{"formula": "Bi atom occupying an Ti site in amorphous TiN", "case": "mean over sites", "xc": "r2SCAN", "remark": "not checked against measurements; a learned potential made the glass; only 2 sites gave a value; sites were chosen for an easy hop of the host's atom", "vacancy exchange barrier with a neighboring Ti vacancy [eV]": 0.33}
{"formula": "La on Ti's site in amorphous TiB2", "case": "mean over sites", "xc": "PBEsol on r2SCAN geometries", "remark": "not checked against measurements; a learned potential made the glass; sites were chosen for an easy hop of the host's atom", "vacancy exchange barrier with a neighboring Ti vacancy [eV]": 0.83}
{"formula": "Pt atom occupying an Ti site in amorphous Ti42Si8N50", "case": "mean over sites", "xc": "RPBE on r2SCAN geometries", "remark": "not checked against measurements; a learned potential made the glass; some hops don't start from their lowest state; sites were chosen for an easy hop of the host's atom", "vacancy exchange barrier with a neighboring Ti vacancy [eV]": 0.82}
{"formula": "Sb atom occupying an Ti site in amorphous Ti42Si8N50", "case": "mean over sites", "xc": "r2SCAN", "remark": "not checked against measurements; a learned potential made the glass; some hops end in hardly any well; sites were chosen for an easy hop of the host's atom", "vacancy exchange barrier with a neighboring Ti vacancy [eV]": 0.70}